First-principles data

At the r²SCAN+rVV10 level, GaN(0001) with 1.9 × 10¹⁴ HF/cm² adsorbed on an initial termination of 75% Ga–NH2 and 25% Ga–NH3 (surface unit cell of 1.05 nm²) (remark: the polar slab has an unscreened field) shows a mean atoms-in-molecules (AIM) charge by Bader partitioning for added H with N coordination number 1 of 0.36 e and an average H-N distance for added H with 1 bonded N neighbors of 1.013 Å. At the r²SCAN+rVV10 level, the initially clean α-Al2O3(1-102) surface after adsorption of 4.1 HBr molecules per nm² (surface unit cell of 1.22 nm²) shows a mean atoms-in-molecules (AIM) charge by Bader partitioning for added Br with Al coordination number 1 of -0.76 e and an average Br-Al distance for added Br with 1 bonded Al neighbors of 2.382 Å. At the r²SCAN+rVV10 level, initially bare NiSi(010), in the setting Pnma, whose b is the shortest axis, after adsorbing 0.9 N per nm² (1.13 nm² cell) (remark: a rebuilt layer, which a real surface needn't reach; the starting surface has a lower form) shows a Bader charge averaged over added N bonded to 2 Ni and 2 Si of -2.01 e, a mean length of the N–Ni bonds of added N bonded to 2 Ni and 2 Si of 2.113 Å and an avg. N–Si bond length, added N coordinated by 2 Ni and 2 Si atoms of 1.738 Å. At the r²SCAN+rVV10 level, H-terminated 4H-SiC(000-1) (one H per top C atom) after adsorption of 1.0 HF per nm² (surface unit cell of 0.98 nm²) (remark: a rebuilt layer, which a real surface needn't reach; on the hexagonally stacked one of this polytype's two terraces) shows a mean atoms-in-molecules (AIM) charge by Bader partitioning for added F with Si coordination number 1 of -0.89 e and an average F-Si distance for added F with 1 bonded Si neighbors of 1.626 Å. At the r²SCAN+rVV10 level, initially bare Ir(100), after adsorbing 13.6 Cl per nm² (1.18 nm² cell) (remark: a rebuilt layer, which a real surface needn't reach) shows a mean atoms-in-molecules (AIM) charge by Bader partitioning for added Cl with Ir coordination number 2 of -0.33 e and an average Cl-Ir distance for added Cl with 2 bonded Ir neighbors of 2.391 Å. According to r²SCAN+rVV10, a reconstruction of the F-bearing fluorinated (-111) facet of m-HfO2, after HF adsorption (3.1 molecules nm⁻²) (surface unit cell of 1.31 nm²) (remark: a rebuilt layer, which a real surface needn't reach) has a mean atoms-in-molecules (AIM) charge by Bader partitioning for added F with Hf coordination number 2 of -0.75 e and an average F-Hf distance for added F with 2 bonded Hf neighbors of 2.072 Å. At the r²SCAN+rVV10 level, the (10-10) face of β-Si3N4 (4.5 NH2 + 4.5 NH per nm²) after adsorption of 3.0 HCl per nm² (surface unit cell of 1.32 nm²) shows a mean Bader charge (added Cl held by hydrogen bonds alone) of -0.79 e. At the r²SCAN+rVV10 level, hydroxylated, reconstructed tetragonal SrTiO3(001) with a SrO termination, twofold Sr-bridging OH and lattice OH, after adsorbing 0.8 HCl per nm² (surface unit cell of 1.21 nm²) (remark: a rebuilt layer, which a real surface needn't reach) shows a mean atoms-in-molecules (AIM) charge by Bader partitioning for added Cl with Sr coordination number 2 of -0.82 e and an average Cl-Sr distance for added Cl with 2 bonded Sr neighbors of 3.015 Å.